DFT results

When Ge2Sb2Se5 (P-3m1) is calculated with HSE, the calculated band-gap energy is 0.5 eV. We ran r2SCAN+rVV10 on C11H21AuCl4N2 (Cmc21) and found that its calculated band-gap energy is 1.6 eV. We ran HSE on AsF6KRb2 (No. 225) and found that its calculated band-gap energy is 5.9 eV. When Ba3Bi2Sb4 (No. 12) is calculated with HSE, the calculated band-gap energy is 0.0 eV. We ran r2SCAN+U+rVV10 on Cl6CrK2Tl (No. 14) and found that its calculated band-gap energy is 2.5 eV. We ran r²SCAN on Ni2GaGe (P21) and found that its calculated band-gap energy is 0.0 eV. When Rb2Sn(IO3)6 (R-3) is calculated with HSE, the calculated band-gap energy is 4.6 eV. When PtS4V (No. 1) is calculated with HSE, the calculated band-gap energy is 1.1 eV. When KCuCm2Se4 (Cmcm) is calculated with r2SCAN+rVV10, the calculated band-gap energy is 1.2 eV. We ran HSE on KS2Tm (No. 166) (remark: 4f levels left out) and found that its calculated band-gap energy is 3.3 eV. When Sc4RhCu2Al (R-3m) is calculated with r²SCAN, the calculated band-gap energy is 0.0 eV. When BeCl5Rb3 (No. 140) is calculated with HSE, the calculated band-gap energy is 6.6 eV. We ran HSE on CsMnZr6I14 (Cmce) and found that its calculated band-gap energy is 1.6 eV. We ran HSE on C22H20Ag2F6N4O6S2 (No. 2) and found that its calculated band-gap energy is 4.1 eV. We ran HSE on Cs2Cu3ScF12 (C2/m) and found that its calculated band-gap energy is 0.0 eV. When Rh6VW (No. 123) is calculated with r²SCAN, the calculated band-gap energy is 0.0 eV.